First-principles data

When YFBr$_2$ in P6$_3$/mmc, no. 194 is calculated with rVV10 (remark: without LO-TO splitting), the top zone-centre optical mode is 341 1/cm.
We ran optB88-vdW on YPd$_2$Ge$_2$ in I4/mmm, no. 139 (remark: without LO-TO splitting) and found that its top zone-centre optical mode is 252 1/cm.
When Nb$_2$Mn$_3$Sn in R$\bar{3}$m, no. 166 is calculated with MACE-MPA-0 (machine-learned potential) (remark: without LO-TO splitting), the top zone-centre optical mode is 332 1/cm.
When φ-AgIn$_2$ in I4/mcm, no. 140 (under 1 GPa pressure) is calculated with r²SCAN (remark: without LO-TO splitting), the top zone-centre optical mode is 169 1/cm.
We ran MACE-MPA-0 (machine-learned potential) on HfCuSn in P63mc (+1% uniaxial strain along [1-100]) (remark: without LO-TO splitting) and found that its top zone-centre optical mode is 205 1/cm.
We ran r²SCAN on B2 TiCo in Pm$\bar{3}$m, no. 221 (remark: without LO-TO splitting) and found that its top zone-centre optical mode is 243 1/cm.
We ran MACE-MPA-0 (machine-learned potential) on K₂AgIrCl₆ in P-3m1 (under uniaxial strain of -0.5% in the [1-100] direction) (remark: without LO-TO splitting) and found that its top zone-centre optical mode is 300 1/cm.
We ran r²SCAN on K$_4$SnGeSe$_2$Te$_2$ in Pm, no. 6 (remark: without LO-TO splitting) and found that its top zone-centre optical mode is 251 1/cm.
We ran r²SCAN on CdZn4Te5 in P3m1 (+2% biaxial strain in the (0001) plane, other dimensions held) (remark: without LO-TO splitting) and found that its top zone-centre optical mode is 192 1/cm.
We ran r²SCAN+rVV10 on tin dibromide in C2/m, no. 12 (remark: without LO-TO splitting) and found that its top zone-centre optical mode is 166 1/cm.
We ran r²SCAN on HfAlC2 in P4/mmm (+2.4% uniaxial strain along [001]) (remark: without LO-TO splitting) and found that its top zone-centre optical mode is 611 1/cm.
We ran LDA on CdGe$_2$SeTe$_2$ in P3m1, no. 156 (remark: without LO-TO splitting) and found that its top zone-centre optical mode is 171 1/cm.
When Mg₂EuAs₂ in P-3m1 (under biaxial strain of -1.5% in the (0001) plane) is calculated with HSE06 (remark: without LO-TO splitting), the top zone-centre optical mode is 284 1/cm.
We ran PBEsol on MnPd$_2$In in Fm$\bar{3}$m, no. 225 (under 2.5 GPa pressure) (remark: without LO-TO splitting) and found that its top zone-centre optical mode is 196 1/cm.
We ran B3LYP on RbCl2F in P4/mmm (+0.5% uniaxial strain along [100]) (remark: without LO-TO splitting) and found that its top zone-centre optical mode is 465 1/cm.
We ran B1WC on potassium diiodoaurate(I) in C2/m, no. 12 (remark: without LO-TO splitting) and found that its top zone-centre optical mode is 205 1/cm.